Computed values

## Li₃MgSi₂ (R3m, no. 160)
DFT (r2SCAN) results
density: 1.63 g/cm³
energy above competing phases: 51 meV/atom
cohesive energy: 2.84 eV/atom
states at Fermi level: 0.20 per eV per atom

## BaBiBS₄ (C2/m, no. 12)
DFT (r2SCAN) results
net moment: 0.00 μB per atom

## Be₄IBrF₆ (Cm, no. 8)
DD-r2SCANH with spin-orbit coupling results
calculated band gap: 8.11 eV

## Ca₃RhPt₂Cd₃ (P-62m, no. 189)
phonons alone in r2SCAN, at 300 K results
mean free path of electrons at 300 K in r2SCAN: 18.1 nm

## FeO (Immm), double counting: following, kelvin: 600
PBEsol+DMFT at 600 K results
magnetic ions' share of the states at the poorer edge of the gap by DMFT, taken as 0 if there is no gap or a wide band sets it: 0.0 %

## GeS2 (Pbam)
DFT (r2SCAN) results
density: 3.09 g/cm³
energy above competing phases: 42 meV/atom
cohesive energy: 3.62 eV/atom
expt.: GeS2 (phase not stated): density = 3.01 g/cm³, cohesive energy = 3.63 eV per atom (heats of formation)

## Ra₃Au (R-3c, no. 167)
DFT (r2SCAN) results
volume: 58.9 Å³ per atom

## NaDyPb₂ (P4/mmm, no. 123)
PBEsol, at 300 K with vibrations results
volume at 300 K with vibrations by PBEsol: 26.83 Å³ per atom

## Li₂PtCd₂ (R-3m, no. 166), wavelength: 633, thickness: 10
DFT (r2SCAN) results
least plasma energy over polarisations: 5.57 eV
reflectance at 633 nm: 79 %
plasmonic quality −ε1/ε2 at 633 nm: 1.70
lightness L*: 90
redness a*: -1
yellowness b*: 13

## LiCu₂S₂ (I4/mmm, no. 139)
DFT (r2SCAN) results
density: 3.99 g/cm³
cohesive energy: 3.56 eV/atom
states at Fermi level: 0.616 per eV per atom

## SrPt₂Al₂ (I4/mmm, no. 139), wavelength: 633, thickness: 10
DFT (PBEsol) results
least plasma energy over polarisations: 4.76 eV
reflectance at 633 nm: 72 %
plasmonic quality −ε1/ε2 at 633 nm: 1.10
lightness L*: 86
redness a*: -5
yellowness b*: 21

## B₂S₃ (P2₁/c, no. 14)
r2SCAN+rVV10 with independent particles and HSE06's gap results
electronic permittivity by independent particles: 4.78
Abbe number: 12.3
spread of the onset of absorption between polarisations: 0.12 eV
limiting solar efficiency of a film 500 nm thick: 0.9 %
absorption coefficient at 589 nm: 0.00 per μm